Calculated properties

Q: What does ωB97M-V//ωB97X-D3(BJ) give for dissociative electron attachment to gas-phase FeF2 yielding F⁻ and FeF (remark: not checked against measurements; a ground state's spin is unsure)?
A: The Eth (thermochemical, 0 K) is 2.48 eV.

Task: estimate the ωB97M-V//ωB97X-D3(BJ) result for the gas-phase dissociative ionization e⁻ + BH2(SMe) → BH2 + SMe⁺ + 2 e⁻ (remark: not checked against measurements).
Answer: Eth (thermochemical, 0 K) 14.01 eV

Q: What does PBE0-D3(BJ)//ωB97X-D3(BJ) give for the gas-phase dissociative electron attachment e⁻ + Zr(SMe)4 → Zr(SMe)3⁻ + SMe (remark: not checked against measurements)?
A: The Eth (thermochemical, 0 K) is 2.63 eV.

Task: estimate the ωB97M-V//ωB97X-D3(BJ) result for the gas-phase dissociative ionization e⁻ + In(MeCp)Me → InMe⁺ + MeCp + 2 e⁻ (remark: not checked against measurements).
Answer: Eth (thermochemical, 0 K) 8.48 eV

Q: What does B2GP-PLYP-D3(BJ)//ωB97X-D3(BJ) give for the gas-phase dissociative ionization e⁻ + SnMe2(NMe2) → SnMe2⁺ + NMe2 + 2 e⁻ (remark: not checked against measurements)?
A: The Eth (thermochemical, 0 K) is 9.25 eV.

Q: What does CCSD(T)//ωB97X-D3(BJ) give for the gas-phase ion-pair formation e⁻ + NEtMe2 → CH3N(CH2)CH2CH3⁺ + H⁻ + e⁻ (parent molecule: ethyldimethylamine) (remark: not checked against measurements)?
A: The Eth (thermochemical, 0 K) is 8.54 eV.

Task: estimate the CCSD(T)//ωB97X-D3(BJ) result for electron ionization of gaseous GaH(NH2) with neutral loss of GaH to leave NH2⁺ and 2 free electrons (remark: not checked against measurements).
Answer: Eth (thermochemical, 0 K) 13.29 eV

Q: What does ωB97M-V//ωB97X-D3(BJ) give for the gas-phase dissociative ionization e⁻ + AlBr3(SMe2) → AlBr3⁺ + Me2S + 2 e⁻ (remark: not checked against measurements)?
A: The Eth (thermochemical, 0 K) is 11.68 eV.

Task: estimate the B2GP-PLYP-D3(BJ)//ωB97X-D3(BJ) result for the gas-phase dissociative ionization e⁻ + GeOF2 → GeF2 + O⁺ + 2 e⁻ (remark: not checked against measurements).
Answer: Eth (thermochemical, 0 K) 16.59 eV

Task: estimate the CCSD(T)//ωB97X-D3(BJ) result for dissociative electron attachment to gas-phase Ga(SiH3)3 producing Ga(SiH3)2⁻ and SiH3 (remark: not checked against measurements).
Answer: Eth (thermochemical, 0 K) 0.91 eV

Q: What does r2SCAN-D4//ωB97X-D3(BJ) give for the SiH2I⁻ + Br dissociation channel of electron attachment to an isolated SiH2BrI molecule (remark: not checked against measurements)?
A: The Eth (thermochemical, 0 K) is 1.77 eV.

Q: What does r2SCAN-D4//ωB97X-D3(BJ) give for the gas-phase dissociative electron attachment e⁻ + In(allyl)3 → In(allyl)2 + allyl⁻ (remark: not checked against measurements)?
A: The Eth (thermochemical, 0 K) is 1.18 eV.

Q: What does B2GP-PLYP-D3(BJ)//ωB97X-D3(BJ) give for the gas-phase dissociative electron attachment e⁻ + PH2(NHtBu) → PH(NHtBu)⁻ + H (remark: not checked against measurements)?
A: The Eth (thermochemical, 0 K) is 2.48 eV.

Task: estimate the PBE0-D3(BJ)//ωB97X-D3(BJ) result for the gas-phase dissociative electron attachment e⁻ + chd → C6H7 (SMILES [CH]1C=CC=CC1) + H⁻ (parent molecule: 1,3-cyclohexadiene) (remark: not checked against measurements).
Answer: Eth (thermochemical, 0 K) 2.38 eV

Task: estimate the PBE0-D3(BJ)//ωB97X-D3(BJ) result for the gas-phase dissociative ionization e⁻ + BH2(OH) → BH(OH) + H⁺ + 2 e⁻ (remark: not checked against measurements).
Answer: Eth (thermochemical, 0 K) 17.88 eV

Q: What does PBE0-D3(BJ)//ωB97X-D3(BJ) give for the gas-phase dissociative electron attachment e⁻ + MoCl4(NEt2) → MoCl4⁻ + NEt2 (remark: not checked against measurements)?
A: The Eth (thermochemical, 0 K) is -0.89 eV.